| crystal | system | functional | work function [eV] |
|---|---|---|---|
| TiPt | (100) film, about 9 Å thick | DFT (PBE) | 4.31 |